Computed values

According to DFT (r2SCAN), RhRu5 (space group Amm2, orthorhombic) has a R(450 nm) of 73 %, a R(550 nm) of 72 %, a R(633 nm) of 69 % and a R(650 nm) of 69 %.
According to r²SCAN+rVV10, CrBiSe2 (space group P2_1/m, monoclinic) has a mean atomic volume of 24.3 Å^3/atom.
At the DFT (r2SCAN) level, AuPtNbTa (space group P4mm, tetragonal) shows an absorptive part of the interband relative permittivity at 0.5 eV of 72, an absorptive part of the interband relative permittivity at 0.75 eV of 30, an absorptive part of the interband relative permittivity at 1 eV of 30, an absorptive part of the interband relative permittivity at 1.25 eV of 28, an absorptive part of the interband relative permittivity at 1.5 eV of 21 and an absorptive part of the interband relative permittivity at 2 eV of 23.
At the DFT (r2SCAN) level, Ni2CuSe4 (space group Cmmm, orthorhombic) shows a single-crystal elastic constant C44 of 35.0 GPa, a single-crystal elastic constant C55 of 28.9 GPa and a single-crystal elastic constant C66 of 29.1 GPa.
According to r²SCAN+rVV10, VPdK2S4 (space group Fddd, orthorhombic) has a ρλ product along the least favorable axis of 121 ×10⁻¹⁶ Ω m².
According to r²SCAN + SOC, RhCrV2 (space group P4/mmm, tetragonal) has a magneto-crystalline anisotropy energy density K_MCA of 0.21 MJ/m³, a magnetic anisotropy energy (MAE) of 0.024 meV per magnetic atom, a μ₀H_a of 2.3 T, a magnetic hardness parameter κ of 2.19, an upper bound on (BH)_max of 11 kJ/m³ and a μ₀M_spin of 0.24 T.
According to DFT (r2SCAN), Mg2Sr6N (space group Fm-3m, cubic) (remark: metallic, and in good metals electrons carry most of the heat) has a ratio of bulk to shear moduli (K/G) of 1.95, a longitudinal wave speed c_L of 3.52 km s⁻¹, a v_t of 1.94 km s⁻¹, a Debye sound velocity v_D of 2.17 km s⁻¹, a Debye temp. of 193 K and a minimum lattice thermal conductivity of 0.37 W m-1 K-1.
At the DFT (r2SCAN) level, Fe3NiIr2 (space group Cmmm) shows a 3d-projected electron count per Fe site in the occupied bands of 6.5, an E_F-referenced center of mass of the occupied Fe 3d partial DOS of -3.57 eV, a 3d-projected electron count per Ni site in the occupied bands of 8.8, an E_F-referenced center of mass of the occupied Ni 3d partial DOS of -1.99 eV, a 5d-projected electron count per Ir site in the occupied bands of 8.1 and an E_F-referenced center of mass of the occupied Ir 5d partial DOS of -3.41 eV.
At the DFT (r2SCAN) level, Sr4CuIn3 (space group Pmm2) shows a single-crystal elastic constant C11 of 30.7 GPa, a single-crystal elastic constant C12 of 22.5 GPa, a single-crystal elastic constant C13 of 16.9 GPa, a single-crystal elastic constant C22 of 62.6 GPa, a single-crystal elastic constant C23 of 14.3 GPa and a single-crystal elastic constant C33 of 44.4 GPa.
According to DFT (r2SCAN), Mg2Au3Zn4 (space group C2/m) has a Mg-site V_zz of 1.54 ×10²¹ V/m², a quadrupole asymmetry parameter for magnesium of 0.02, a magnitude of C_Q(Mg) of 7.41 MHz and a highest ν_NQR(Mg) of 2.22 MHz.
At the DFT (r2SCAN) level, Sr2AuSi (space group P21/m) shows a Si-site V_zz of 1.75 ×10²¹ V/m² and a quadrupole asymmetry parameter for silicon of 0.99.
At the DFT (r2SCAN) level, the Mössbauer hyperfine parameters of 119Sn in Sn2GaPd9 (space group P4/mmm, tetragonal) shows a chemical isomer shift of tin relative to SnO2 or CaSnO3 of 1.67 mm/s, a ΔE_Q(Sn) of -0.02 mm/s, a Sn-site V_zz of 0.21 ×10²¹ V/m² and a quadrupole asymmetry parameter for tin of 0.00.
According to r²SCAN+U, Fe2CaF10 (space group Pc, monoclinic) has a shortest Fe–F distance of 1.72 Å and a shortest Ca–F distance of 2.25 Å.
At the DFT (r2SCAN) level, Zn4PtLa5 (space group P4/mmm, tetragonal) shows a PDOS(E_F) of lanthanum 5d orbitals per eV per atom of La of 1.07, a PDOS(E_F) of lanthanum 4f orbitals per eV per atom of La of 0.13, a PDOS(E_F) of platinum 5d orbitals per eV per atom of Pt of 0.20 and a PDOS(E_F) of zinc 3d orbitals per eV per atom of Zn of 0.015.
According to r²SCAN+U+rVV10, PbMnCl6 (space group R-3m) has an electron DOS effective mass of 3.8 m0, an electron effective density of states (Nc) at room temperature of 1.9e+20 cm^-3, a separation between the lowest conduction band and the next one of the same spin of 0.00 eV, a hole effective mass m_h* of 1.9 m0, a m_h* (DOS) of 2.0 m0 and an effective density of states for holes at room temperature of 7e+19 cm^-3.
At the r²SCAN+U level, GdNi2O4 (space group C2/c) shows a bulk elastic modulus of 165 GPa.
At the DFT (r2SCAN) level, BaHfP2O8 (space group P-3, trigonal) shows a ΔE_hull of 0.0 meV per atom, an E_coh per atom of 6.26 eV per atom, a ρ of 4.83 g/cm3 and a spin-orbit-corrected formation energy per atom of -3.099 eV per atom.
At the DFT (r2SCAN) level, GaPt2MgCa (space group I-4m2, tetragonal) shows a lightness (L*) of 79, a color coordinate a* of 2, a b* coordinate in CIELAB colour space of 7 and a CIELAB chroma C* of 7.
According to DFT (r2SCAN), Al7Ag (space group P-1, triclinic) has an absorptive part of the interband relative permittivity at 0.5 eV of 221, an absorptive part of the interband relative permittivity at 0.75 eV of 117, an absorptive part of the interband relative permittivity at 1 eV of 62, an absorptive part of the interband relative permittivity at 1.25 eV of 40, an absorptive part of the interband relative permittivity at 1.5 eV of 32 and an absorptive part of the interband relative permittivity at 2 eV of 31.
According to DFT (r2SCAN), Sn2CoSc2 (space group Ibam, orthorhombic) has a mean atomic volume of 21.2 Å^3/atom.
According to DFT (r2SCAN), Zn4Mg8Ba (space group I4/mmm, tetragonal) has an unscreened Drude plasma frequency ħω_p of 4.43 eV, an unscreened plasma energy (minimum over polarisation directions) of 3.77 eV, a lowest plasmon excitation energy of 10.73 eV, a −ε_1/ε_2 at 633 nm of 1.2, a solar absorptivity of the opaque material of 22 % and a visible light transmittance of a 10 nm film of 20 %.
At the DFT (r2SCAN) level, beta-SnPdYb shows a shortest Pd–Sn distance of 2.70 Å and a shortest Yb–Pd distance of 3.04 Å.
According to r²SCAN+U, NiPbCsF6 (space group P312, trigonal) has a shortest Ni–F distance of 2.01 Å, a shortest Pb–F distance of 2.26 Å and a shortest Cs–F distance of 3.01 Å.
At the r²SCAN+rVV10 level, TeSe (space group I4/mmm, tetragonal) shows a Bader partial charge averaged over Te sites of 0.37 e and a Bader partial charge averaged over Se sites of -0.37 e.